| Compound | Symmetry | Functional | Remark | Result |
|---|---|---|---|---|
| Na3Tl2Br5 | C2/m | LDA | doubtful: it includes the strain energy of another functional's geometry | E_form -1.40 eV/atom |
| Ga2Al2N3As | P1 | r2SCAN+D3(BJ)-ATM | - | density of states within about 0.4 eV of the Fermi energy 0.040 states/eV per atom |
| TaGaOBr3Cl | P1 | rev-vdW-DF2 | doubtful | effective mass of electrons 0.85 m_0 |
| HfZnGa2 | P4/mmm | GGA-PBEsol | doubtful | cell parameter along the c axis 3.955 Å |